Computed values

PBEsol predicts that cubic AuIn₃ (Pm3̄n, No. 223) has a cell volume per atom of 23 Å3/atom.
rev-vdW-DF2 gives trigonal PtSSe₃V (P3m1, No. 156) a net magnetization of 0.2 μB per atom.